Calculated properties

At the DFT-r2SCAN level, a Ga atom (bonded to 4 O; 3.84 Å from the defect) at an O vacancy holding two H (charge +2; as one H on metal and a hydroxyl; the missing O was bonded to 2 Ga and 1 Zn; nearest metals Ga at 1.8 Å, Ga at 1.9 Å, Zn at 2.6 Å, Ga at 2.9 Å and Ga at 3.7 Å) in amorphous In-Ga-Zn oxide (In:Ga:Zn = 1:4:1) (remark: such values missed their lab check; a learned potential made the glass) shows a ⁷¹Ga quadrupolar coupling constant C_Q of 21.1 MHz and a quadrupolar asymmetry parameter η_Q of 0.70.
According to DFT-r2SCAN, an O atom (bonded to 2 In and 2 Zn; 3.42 Å from the defect) at an O vacancy holding one H (charge -1; as H on metal; the missing O was bonded to 1 In, 1 Ga and 2 Zn; nearest metals Ga at 2.0 Å, Zn at 2.1 Å, Zn at 2.1 Å, In at 2.5 Å and Ga at 3.3 Å) in amorphous mixed oxide of indium, gallium and zinc in the atomic proportions 3:1:2 (remark: not checked against measurements; a learned potential made the glass; it may ionize in a larger cell; metals trap two of the electrons, and in HSE06 such forms are almost never as stable as charge +1; without the cell's charged background, about 0.2 eV higher per unit of positive charge; with the core hole its sign may differ) has an initial-state O 1s core-level binding energy shift relative to the O average in the defect-free film of 0.53 eV and an initial-state O 1s core-level shift (CLS) from the same atom's binding energy in the pristine structure of -0.13 eV.
According to binary-encounter-Bethe (BEB) theory on Hartree-Fock orbitals with an ωB97M-V threshold, gaseous InBr3(CO) (name: tribromo(carbonyl)indium) (remark: not checked against measurements) has a total electron impact ionisation cross-section at 12 eV of 0.440 Å² and a total electron impact ionisation cross-section at 15 eV of 3.09 Å².
At the DD-PBE0 on HSE06 geometries level, the Mg-Mg pair (MgSi–MgSi) in alpha-quartz silicon(IV) oxide (charge -1, spin 1/2, about C1 symmetry, nucleus: Si with 4 O at 1.56 to 1.64 Å, 3.88 Å from the atom with the most spin) shows a ∫(ρ↑ − ρ↓) dV over the atom's Voronoi cell of 0.001 electrons.
At the RPBE//r2SCAN+rVV10 level, the reaction HF(g) → F(surface) + 1/2 H2(g) on F-covered W(100) at a coverage of 2.5 F atoms/nm², starting from the clean surface (0.80 nm^2 surface supercell) (remark: r2SCAN+rVV10 missed its lab check; r2SCAN+rVV10's magnetism here may be an artefact) shows a mean reaction energy between zero coverage and this coverage of -1.63 eV.
At the r2SCAN ΔSCF on r2SCAN+rVV10 geometries level, a C atom (bonded to 3 H and N; one of 4 alike) of intact adsorbed Hf(NEtMe)4 on a-Al2O3 functionalized with OH at 7.2 groups/nm² (at a coverage of 0.45/nm²) (remark: not checked against measurements; one small patch, and a learned potential made the glass; the surface is metastable, as it has a lower form; at best metastable, as a reacted form is lower) shows a C 1s binding-energy shift relative to gas-phase Hf(NEtMe)4 (C bonded to 3 H and N), averaged over 4 atoms of this kind of -0.21 eV, an initial state contribution to the C 1s XPS shift relative to C bonded to 3 H and N in Hf(NEtMe)4 vapour, mean of 4 such atoms of 0.43 eV and a final-state relaxation contribution to the C 1s BE shift with respect to C bonded to 3 H and N in the gas-phase tetrakis(ethylmethylamido)hafnium molecule, averaged over 4 such atoms of -0.64 eV.
According to harmonic transition-state theory on rev-vdW-DF2, the reaction Mo(PF3)6* → Mo(PF3)5* + PF3* on Si-terminated tetragonal MoSi2(112) precovered with 1.8 PF3 per nm² (cell cross-section 1.65 nm^2) (remark: this method missed its lab check on clean surfaces' barriers; the layer rearranges into a lower form than its reference; counts from the reactant's rearranged layer; may be too fast, as any rise to the separated fragments isn't counted) has a log10 of the forward rate coefficient in s⁻¹ at 200 °C of 0.2, a log10 of the forward rate coefficient in s⁻¹ at 300 °C of 2.4 and a log10 of the forward rate coefficient in s⁻¹ at 400 °C of 4.0.
At the DFT-r2SCAN level, an O atom (bonded to 2 Ga and 1 Zn; 3.07 Å from the defect) at interstitial H (charge -1; as a hydroxyl; nearest metals Ga at 2.4 Å, Ga at 2.5 Å, In at 3.1 Å, Ga at 3.3 Å and Ga at 3.3 Å) in amorphous mixed oxide of indium, gallium and zinc in the atomic proportions 1:2:1 (remark: such values missed their lab check; a learned potential made the glass; metals trap two of the electrons, and in HSE06 such forms are almost never as stable as charge +1; includes a lasting rearrangement of the glass) shows a NQCC C_Q for ¹⁷O of 4.40 MHz and a quadrupolar asymmetry parameter η_Q of 0.62.
At the DFT-HSE06 level, a Mn interstitial defect (Mn_i) in HfZrO4 (hafnium zirconate) (Cmmm) (μ_i = μ_i(pure element) for every species) (remark: a lower state may be missing; a hybrid suits this metal reservoir poorly; not checked against measurements) shows an energy of defect formation with the Fermi level at the gap centre of -0.25 eV, a defect charge state q (E_F at midgap) of 2 e, a defect formation energy at the valence band maximum (q = +4) of -9.63 eV, a defect formation energy at the valence band maximum (q = +3) of -8.27 eV, a defect formation energy at the valence band maximum (q = +2) of -5.61 eV and a defect formation energy at the valence band maximum (q = +1) of -1.46 eV.
According to DFT-r2SCAN, Ti on Zr's site in monoclinic ZrO2 (P21/c) (net spin 0 μB at charge 0 and 1 μB at charge -1) (remark: such values missed their lab check) has a relaxation energy in charge state 0, from the equilibrium geometry of charge state -1 of 0.87 eV, a Huang-Rhys parameter for charge state 0, from the relaxed geometry of charge state -1 of 14, an effective vibrational energy ħΩ of the charge 0 state along the 0/-1 configuration coordinate of 54 meV and an effective vibrational energy ħΩ of the charge -1 state along the 0/-1 configuration coordinate of 51 meV.
At the DD-PBE0 on HSE06 geometries level, N on O's site next to a vacancy of O in ZrSiO4 (I41/amd) (charge +2, spin 1/2, about Cs symmetry, nucleus: Zr with 6 O at 2.01 to 2.22 Å and 1 N at 2.28 Å, 2.28 Å from the atom with the most spin) shows a quadrupole interaction constant eQV_zz/h for zirconium-91 of -59.9 MHz and a ∫(ρ↑ − ρ↓) dV over the atom's Voronoi cell of -0.014 electrons.
According to LDA on r2SCAN+rVV10 geometries, a free-standing (0001) film of 7 cation layers cut from wurtzite (P63mc) GaN (2×2 cell, with 3 × (OH⁻ added on the positive face and H⁺ added on the negative face), doped with 1 Y for Ga per 35 Å² cell, dopants in the middle layers) (remark: not checked against measurements) has a solution energy (taking up rock-salt YN and giving off wurtzite GaN) of 1.862 eV per Y.
At the PBE0-D3(BJ)/SMD//B3LYP-D4 level, the aqueous cleavage of the Ti-O bond of Ti(OH)3-OTi(OH)3 (a cluster model of TiO2) by HCl (3 further explicit waters, etchant at 1 mol/L, its parts already together, a path on which the metal first binds the new group) (remark: this method missed its lab check; the change with temperature is unreliable; the metal has fewer neighbors than in many solids, so may react far more easily than its film; the metal may hold too few waters; ωB97M-V's barriers on metals are below measured ones; forms with a further bridge, which can be much lower, were left out) shows a common logarithm of the transition-state theory (TST) rate per bond per second with 1 molar pre-associated etchant at 80 °C of 4.0.
At the PBEsol (partly with r2SCAN force constants) + T-matrix and Boltzmann transport level, a B-on-Si substitution (BSi) in β-trisilicon tetranitride (P63/m) (charge state q = 0, spin S = 1/2, defect density 1×10²⁰ cm⁻³) (remark: the same calculation in r2SCAN missed its lab check; leaves out scattering by the defect's spin or reorientation; this method makes the pure crystal's conductivity far too high; sensitive to a small gap between the defect's levels) shows a mean phonon relaxation rate due to defect scattering at 2 THz of 0.52 ns⁻¹, a mean phonon relaxation rate due to defect scattering at 3 THz of 3.6 ns⁻¹, a mean phonon relaxation rate due to defect scattering at 4 THz of 4.1 ns⁻¹, a mean phonon relaxation rate due to defect scattering at 6 THz of 25 ns⁻¹, a mean phonon relaxation rate due to defect scattering at 8 THz of 63 ns⁻¹ and a mean phonon relaxation rate due to defect scattering at 12 THz of 89 ns⁻¹.
According to DFT-r2SCAN, diffusion of the pair of substitutional P and a vacancy on Al sites along the (211) twin boundary in θ-CuAl2 (remark: not checked against measurements; a lower path may exist) has an activation energy for migration along [01-1] of 1.01 eV, an E_m (in-plane, ⊥ [01-1]) of 1.01 eV, a lowest-direction migration energy relative to bulk of 0.10 eV and a migration barrier in the easiest direction minus the bulk's, plus the segregation energy of -0.56 eV.
According to r2SCAN on HSE06 geometries, the Sc-vacancy pair (ScGa–VN) in α-gallium mononitride (charge +2, spin 1/2, about Cs symmetry, nucleus: Ga with 3 N at 1.88 to 1.90 Å, 3.34 Å from the atom with the most spin, mean of 2 alike) has a ⁶⁹Ga quadrupolar coupling constant C_Q of 79.5 MHz and a ∫(ρ↑ − ρ↓) dV over the atom's Voronoi cell of 0.153 electrons.
According to HISS, a Si dangling bond (backed by three N) with added Br near the interface of SiO2 on Si3N4 (6.8 Å into the amorphous Si3N4 from interface 1) (remark: one site in one model; a nearby site is lower; a lower state of another sort isn't counted; the site was built around H, so may be tight; a lower structure may be missing; not checked against measurements) has a detachment energy of bromine as a free atom, with the charge state staying at 0 of 2.69 eV.
According to r2SCAN+rVV10, a free-standing (001) film of 6 cation layers cut from monoclinic (P21/c) HfO2 (2×1 cell, bare, doped with 1 Be for Hf and 1 O vacancy per 53 Å² cell, dopants in the middle layers) (remark: not checked against measurements; the doped film is only metastable; the k-mesh can miss a band edge) has an ionization energy of the surface with the higher vacuum level of 7.40 eV, a lower of the two faces' vacuum levels minus the valence band edge energy of 6.43 eV, an electron affinity (E_vac − E_C), higher-E_vac face of 4.10 eV, an electron affinity E_ea of the termination with the lower vacuum energy of 3.13 eV and a calculated band gap E_g (counting any surface states) of 3.3 eV.
According to B2GP-PLYP-D3(BJ)//ωB97X-D3(BJ), the gas-phase dissociative ionization e⁻ + YCl2(NEt2) → YCl(NEt2) + Cl⁺ + 2 e⁻ (remark: not checked against measurements) has a 0 K thermochemical limit for the reaction of 18.29 eV.
According to HSE06 on r2SCAN geometries, an O atom (bonded to 1 In and 2 Ga; 1.64 Å from the defect) at interstitial H (charge +1; as a hydroxyl; nearest metals Ga at 2.2 Å, Ga at 2.4 Å, Ga at 2.5 Å, In at 2.9 Å and Ga at 3.3 Å) in amorphous indium gallium oxide with an atomic In:Ga ratio of 1:2 (remark: such values missed their lab check; a learned potential made the glass; the sign means little, as η is near 1) has a NQCC C_Q for ¹⁷O of 3.76 MHz.
According to DFT-r2SCAN, Te-substituted AlP (F-43m, 1.56% Te occupancy on the P site, 3.8×10²⁰ cm⁻³) (neutral dopants in a periodic supercell, lattice constants fixed at the undoped r2SCAN values, -43m site symmetry) (remark: not checked against measurements) has a mean bond distance between the tellurium atom and its first neighbours of 2.653 Å, a Te offset from the regular lattice position of 0.00 Å and a mean bond distance between the atom to be replaced and its first neighbours in the perfect host crystal of 2.372 Å.
At the rev-vdW-DF2//r2SCAN+rVV10 level, the reaction Mg* + 2 F* + 2 CH4(g) → Mg vacancy + Mg(CH3)2(g) + 2 HF(g) at a top Mg atom (originally bonded to 3 O and 3 F) on fluorinated MgO(111), with 13.1 F per nm² (1.22 nm^2 surface supercell) (remark: r2SCAN+rVV10 missed its lab check on which materials etch) shows an overall reaction energy per atom removed of 10.41 eV.
According to ωB97M-V/C-PCM//B3LYP-D4, the aqueous etch step in which water breaks the Si-O bond of the Hf-silicate cluster SiF3-OHf(OH)3 with the aid of H3PO4 (3 extra explicit H2O, [etchant] = 1 M, associative pathway) (remark: this method missed its lab check; the metal has fewer neighbors than in many solids, so may react far more easily than its film; the metal may hold too few waters; forms with a further bridge, which can be much lower, were left out) has a Δ‡G at 25 °C (greatest increase from the reactants or any preceding local minimum, counting those off the path) of 59.8 kJ/mol and a log10 of the reaction rate per bond in 1/s from the Eyring equation at 25 °C with 1 M etchant of 2.3.
According to DFT-r2SCAN, an O atom (bonded to 2 In and 2 Zn; 2.72 Å from the defect) at an O vacancy with one H 3.9 Å away (charge -1; as H on metal; the missing O was bonded to 1 In and 3 Zn; the metals nearest to the vacant site are In at 1.7 Å, Zn at 1.8 Å, In at 2.4 Å, In at 2.5 Å and Zn at 3.2 Å) in amorphous indium zinc oxide with an atomic In:Zn ratio of 1:2 (remark: not checked against measurements; a learned potential made the glass; it may ionize in a larger cell; metals trap two of the electrons, and in HSE06 such forms are almost never as stable as charge +1; includes a lasting rearrangement of the glass; without the cell's charged background, about 0.2 eV higher per unit of positive charge; with the core hole its sign may differ) has an initial-state O 1s core-level binding energy shift relative to the O average in the defect-free film of 0.37 eV and an initial-state O 1s core-level shift (CLS) from the same atom's binding energy in the pristine structure of 0.43 eV.
At the B3LYP-D4/C-PCM level, intermediate no. 3 in the aqueous reaction of the HF2⁻ anion that cleaves the Si-N bond of SiF3-NHSi(NH2)3, a silicon-nitride cluster model (3 further explicit waters, etchant at 1 mol/L, associative path; at this point: adduct) shows a Si–N_LG distance (LG: leaving group) of 1.976 Å.
At the level of a mean-field microkinetic model on rev-vdW-DF2 (worse than guessing on published processes), thermal ALD of Ti5Si3 on Si/Ti-terminated Ti5Si3(0001) from TiCpCl3, then SiH3CH3 (doses: 10 Pa for 2 s then 100 Pa for 10 s, with 5 s purges) (remark: this model missed its lab check; the model has no sink for the precursor's carbon, so any that stays limits growth; no growth of Ti5Si3; that may be false, as this functional puts deposition too far uphill; not yet steady) shows a net Si deposition per ALD cycle at 200 °C of 0.012 atoms/nm² and a net Ti deposition per ALD cycle at 200 °C of 0.00 atoms/nm².
At the rev-vdW-DF2 level, an adatom of hydrogen on the (100)-oriented molybdenum surface (1.3 H/nm², most stable site) shows a lowest of the three vibrational frequencies of H (host atoms fixed) of 364 cm⁻¹, a middle of the three vibrational frequencies of H (host atoms fixed) of 1044 cm⁻¹ and a highest of the three vibrational frequencies of H (host atoms fixed) of 1227 cm⁻¹.
At the DFT-r2SCAN level, W–Si vacancy pair in WSi2 (tungsten silicide) (I4/mmm) (remark: this method missed its lab check on diffusion in compounds; a lower path may exist; uses lower magnetic states in which it wasn't relaxed; may not be converged with the cell's size) shows a Q⊥c (formation plus migration), stoichiometric crystal at 300 °C of 7.89 eV and an activation energy for diffusion along c (formation + migration), stoichiometric crystal at 300 °C of 9.27 eV.
At the rev-vdW-DF2 with spin-orbit coupling level, a bilayer of α-In2Se3-type In2S3 (fourfold side down) on α-In2Se3-type In2S3 (fourfold side up) in AcBbA BcCaB stacking (at -4% biaxial strain, sites lettered from the bottom, anions in capitals) (remark: not checked against measurements; a layer's own planes slip at some shifts, so it may keep its form only by symmetry) shows an avg. ESP at upper-layer atoms minus avg. ESP at lower-layer atoms of -5.7 mV.
At the r2SCAN+rVV10 level, antipolar Pbca-ZrO2 with 6.25% of the host cations replaced by calcium and 12.5% by niobium (fully relaxed Zr26Nb4Ca2O64 supercell, one special quasi-random structure) shows an ECN(Nb) of 6.4, a mean bond distance of Nb to its bonded neighbours of 2.044 Å, an ECN(Zr) of 6.7, a mean bond distance of Zr to its bonded neighbours of 2.146 Å, an ECN(Ca) of 6.7 and a mean bond distance of Ca to its bonded neighbours of 2.301 Å.
According to r2SCAN+rVV10, the band of the C-H stretch of CH3 bonded to N (the higher in wavenumber of 2 such; one mode per cell) at the reacting site after the step Ge-H* + Hf(NEtMe)4 → Ge-NEtMe* + HfH(NEtMe)3 on H/Ge(100)-(2×1) at 1 ML coverage (one H on each dimerized Ge) (supercell cross-section 1.3 nm²) (remark: the product may have lower forms) has an average interatomic distance in the bonds that stretch of 1.095 Å and a bond-parallel Cartesian force constant k_∥ between the two bonded atoms of 28.9 eV/Å².
According to transition-state theory with Eckart tunneling on PW6B95-D3(BJ)//ωB97X-D3(BJ), the gas-phase reaction Mo(MeCp)(CO)2(NO) + SiH(OSiH3)3 → MoH(CO)2(NO) + Si(OSiH3)3(cyclo[C(CH3)CHCHCHCH]) (second reactant: a molecular model of a hydride; surface modeled: silica) (remark: not checked against measurements) has a log10 of the high-pressure-limit rate constant (cm³ molecule⁻¹ s⁻¹) at 100 °C of -51.1, a log10 of the high-pressure-limit rate constant (cm³ molecule⁻¹ s⁻¹) at 200 °C of -42.2, a log10 of the high-pressure-limit rate constant (cm³ molecule⁻¹ s⁻¹) at 300 °C of -37.4 and a log10 of the high-pressure-limit rate constant (cm³ molecule⁻¹ s⁻¹) at 400 °C of -34.4.